DFT results

[r²SCAN+rVV10//rev-vdW-DF2] CH3OH–ScSi(010) adsorption system (scandium/silicon surface termination, Miller indices in the c < a < b setting) (remark: the same calculation in rev-vdW-DF2 missed its lab check; the program warned about an electronic state): energy of adsorption (negative = exothermic) = -1.02 eV, formation energy referenced to gas-phase CH4, H2O and H2 = 0.26 eV
[DFT (PBEsol)] dimolybdenum nitride (#141), H randomly substituted for N, N-site fraction 19%, overall site fraction 6.2/100 (remark: the perfect host distorts too; even the perfect host changes shape in PBEsol, so it may not keep this structure): rms displacement u_rms of atoms from their lattice sites = 0.07 Å, largest principal strain against the perfect crystal at equal volume (in any cell, uncertain by up to 2 points) = 1.8 %
[RPBE//rev-vdW-DF2] COOH(ads) → CO2(ads) + H(ads) on the Ru(0001) surface: activation energy from the adsorbed reactant = 1.15 eV
[scalar-relativistic r²SCAN] Te–Os pair (neutral atoms, isolated), lowest-energy state found, classical scattering from the repulsive branch, as a function of c.m. collision energy (remark: not checked against measurements): MTCS at 100 eV = 5.69 Å², MTCS at 300 eV = 3.75 Å², MTCS at 1000 eV = 2.16 Å², MTCS at 3000 eV = 1.22 Å²
[a collision-limit estimate on r²SCAN-D4//PBE0-D3(BJ)] gas-phase reaction SnCl3(iPr-amd) → SnCl3 + iPr-amd, iPr-amd: N,N'-diisopropylacetamidinato (remark: not checked against measurements): upper limit of log10 k∞ (k∞ in s⁻¹) at 200 °C = -12.5, upper limit of log10 k∞ (k∞ in s⁻¹) at 300 °C = -6.7, upper limit of log10 k∞ (k∞ in s⁻¹) at 400 °C = -2.6
[LC-ωPBE-D3(BJ)/SMD//B3LYP-D4] breaking of the Si-O bond in a cluster model of SiO2, Si(OH)F2-OSiH3, by aqueous H2O2 along a pathway that preserves the latter's O-O bond, associative pathway, 3 additional explicit waters, etchant concentration 1 mol/L (remark: this method missed its lab check): free energy of the product complex with respect to the isolated reactants at 25 °C = 56.5 kJ/mol
[DFT (PBEsol)] (21-30)-oriented 180° domain wall in AlN with the wurtzite structure, IDB*, kink density 1 per 2.5 cells, wall displacement via kink migration, ε_xx = ε_yy = -3% with z along the polar axis (remark: not checked against measurements): domain wall energy = 333.1 mJ/m², domain-wall migration barrier per unit area = 254.5 mJ/m², change in polarization across the domain wall = 297.9 μC/cm2
[ωB97X-D3(BJ)] an intermediate of the gas-phase addition MoO2I2 + HCHO → Mo(HCOO)(OH)I2, singlet, whose only reacting bonds are the old H-C and the new C-O: S − ΣS(free reactants) at 298 K, 1 bar = -170.1 J/(mol K), Mo–O distance for the extra bond between the two reactants = 1.97 Å, Mo-O Mayer bond order (extra bond between the reactants) = 0.89, sum of Hirshfeld atomic charges Σq over the fragment from reactant 1 = 0.11 e